DFT results

Task: estimate the ωB97X-D3(BJ) result for gaseous ZnI2⁺ (doublet, cation of: zinc diiodide).
Answer: shortest Zn-I distance (center to ligand) 2.351 Å, longest Zn-I distance (center to ligand) 2.553 Å and I-Zn-I angle 180 degrees